Simulation summary

Within r2SCAN, Ta2IrAl3 in Pm is found to have a crystal density of 11.52 g/cc, a ΔE vs. competing phases of -65 meV/atom, a cohesive energy of 6.29 eV atom⁻¹ and a DOS(EF) of 0.49 per eV per atom.
Pd4VMo7N6 in R3m was studied in r2SCAN, where its crystal density equals 9.84 g/cc, its ΔE vs. competing phases equals 23 meV/atom, its cohesive energy equals 5.41 eV atom⁻¹ and its DOS(EF) equals 0.57 per eV per atom.
Within r2SCAN+U+rVV10, Cu3O4 in Cmmm is found to have a crystal density of 5.08 g/cc, a ΔE vs. competing phases of 194 meV/atom and a DOS(EF) of 0.19 per eV per atom.
Within r2SCAN+rVV10, CsThCuPo3 in P21/m is found to have a crystal density of 7.40 g/cc and a cohesive energy of 3.97 eV atom⁻¹.
Within r2SCAN, Al4C2SeS in I-4 is found to have a crystal density of 3.19 g/cc, a ΔE vs. competing phases of 8 meV/atom and a cohesive energy of 5.02 eV atom⁻¹.
LaBiO3 in C2/m was studied in r2SCAN, where its crystal density equals 7.04 g/cc and its cohesive energy equals 5.47 eV atom⁻¹.
Ag2TiS3 in Cmce was studied in r2SCAN+rVV10, where its crystal density equals 5.34 g/cc, its ΔE vs. competing phases equals 14 meV/atom and its cohesive energy equals 4.21 eV atom⁻¹.
Within LDA, Mg2HfTi2CN4 in R3m is found to have a crystal density of 6.49 g/cc, a ΔE vs. competing phases of 88 meV/atom and a DOS(EF) of 0.08 per eV per atom.